HfZrO4 (HZO) (Cmmm, no. 65), substitutional Bi on the Hf site (BiHf) by r2SCAN with HSE06 band edges (remark: spin-orbit coupling matters here, and is left out; the host's gap may be too narrow; this method missed its lab check) -> (1+/1−) charge transition level above the VBM 1.89 eV, (1+/1−) charge transition level below the CBM 3.41 eV
monoclinic gallium oxide, substitutional In on the Ga site complexed with a Ga vacancy (InGa–VGa), in its lowest form at each charge by HSE (remark: not checked against measurements) -> (1−/2−) charge transition level above the VBM 2.04 eV, pressure derivative of the (-1/-2) level position above the valence-band maximum 15 meV/GPa, rate of change with pressure of EC − ET for the (-1/-2) level 31 meV/GPa
alpha-quartz silica (P3221, no. 154), substitutional Y on the Si site (YSi), net spin 2 μB at charge +1 and 1 μB at charge 0 by r²SCAN (remark: it has rearranged away from the named sites; the same atoms are lower as another defect; this method missed its lab check) -> (1+/0) charge transition level above the VBM 0.23 eV, (1+/0) charge transition level below the CBM 6.38 eV
hexagonal gallium nitride, substitutional Sn on the Ga site complexed with a Ga vacancy (SnGa–VGa), net spin 1 μB at charge -1 and 0 μB at charge -2 by HSE -> (1−/2−) charge transition level above the VBM 1.91 eV, (1−/2−) charge transition level below the CBM 1.30 eV
monoclinic HfO2 (P21/c), Mn on Hf's site, in its lowest form at each charge by HSE (remark: not checked against measurements) -> (0/1−) charge transition level above the VBM 1.91 eV, pressure derivative of the (0/-1) level position above the valence-band maximum 33 meV/GPa, rate of change with pressure of EC − ET for the (0/-1) level -33 meV/GPa
anatase (titanium dioxide), substitutional vanadium on the Ti site, in its lowest form at each charge by DD-r2SCAN (remark: not checked against measurements) -> (0/1−) charge transition level above the VBM 3.08 eV, pressure derivative of the (0/-1) level position above the valence-band maximum 15 meV/GPa, rate of change with pressure of EC − ET for the (0/-1) level -16 meV/GPa
cubic diamond (carbon), substitutional Al complexed with a H interstitial defect (Al_C–H_i), in its lowest form at each charge by HSE (remark: the pair may not be bound) -> (0/1−) charge transition level above the VBM 4.52 eV, pressure derivative of the (0/-1) level position above the valence-band maximum 18 meV/GPa, rate of change with pressure of EC − ET for the (0/-1) level -12 meV/GPa
MgO (Fm-3m), As on O's site by DD-RSH-CAM (remark: an unsure finite-size correction; the host's gap may be too wide; this method missed its lab check) -> (5+/3+) charge transition level above the VBM 2.41 eV, (5+/3+) charge transition level below the CBM 6.11 eV
Ge atom inserted into amorphous SiO2, mean over cells' lowest sites by HSE06 on r2SCAN geometries (remark: not checked against measurements; a learned potential made the glass; charge or spin leaves the guest in some cells; an electronic state is unsure; this method may prefer other sites; inside a band) -> (3+/2+) charge transition level above the VBM -0.80 eV
3C-silicon carbide (F-43m, no. 216), substitutional Ge on the C site (GeC) by HSE -> (1+/0) charge transition level above the VBM 0.43 eV, (1+/0) charge transition level below the CBM 1.79 eV
W-site Zr paired with a neighbouring S vacancy in free-standing ML 2H-WS2 by rev-vdW-DF2 (remark: depends on the cell's size; such values missed their lab check) -> (1+/0) charge transition level above the VBM -0.24 eV, (1+/0) charge transition level below the CBM 2.11 eV, CTL (+1/0) w.r.t. vacuum -6.17 eV
freestanding monolayer 2H-WSe2 with NH2 at the Se site by rev-vdW-DF2 (remark: such values missed their lab check) -> (1+/0) charge transition level above the VBM 0.99 eV, (1+/0) charge transition level below the CBM 0.61 eV, CTL (+1/0) w.r.t. vacuum -4.33 eV, (0/1−) charge transition level above the VBM 1.67 eV, (0/1−) charge transition level below the CBM -0.07 eV, CTL (0/-1) w.r.t. vacuum -3.64 eV
zinc-blende GeSi (F-43m, no. 216), substitutional Zn on the Si site (ZnSi), an ordered alloy, in its lowest form at each charge by DD-r2SCAN (remark: not checked against measurements) -> (1−/2−) charge transition level above the VBM 0.39 eV, pressure derivative of the (-1/-2) level position above the valence-band maximum 1 meV/GPa, rate of change with pressure of EC − ET for the (-1/-2) level -18 meV/GPa
Al7GaN8 (Cm, no. 8), substitutional Ni on the Ga site (NiGa), an ordered alloy by r2SCAN with HSE06 band edges (remark: less sure for a partly filled d or f shell; the host's gap may be too narrow; this method missed its lab check) -> (1+/0) charge transition level above the VBM 0.69 eV, (1+/0) charge transition level below the CBM 4.54 eV, (0/1−) charge transition level above the VBM 2.60 eV, (0/1−) charge transition level below the CBM 2.62 eV, (1−/2−) charge transition level above the VBM 4.81 eV, (1−/2−) charge transition level below the CBM 0.42 eV
vacancy of Pd in free-standing monolayer PdSe2 (pentagonal) by dielectric-dependent range-separated hybrid r2SCAN (remark: a charge is only barely stable; such values missed their lab check) -> (1−/2−) charge transition level above the VBM 2.73 eV, (1−/2−) charge transition level below the CBM 0.07 eV, CTL (-1/-2) w.r.t. vacuum -3.57 eV
InGaZnO4 (IGZO) (P2/m, no. 10), substitutional N on the O site (NO), with its cations ordered, on the O site with 3 In + 1 Zn neighbours at a mean 2.12 Å, net spin 1 μB at charge +4 and 2 μB at charge +3, in a metastable form at charge +3 by HSE (remark: it has rearranged away from the named sites; one charge is never the lowest (negative U); an unsure charge correction) -> (4+/3+) charge transition level above the VBM 2.44 eV, (4+/3+) charge transition level below the CBM 0.58 eV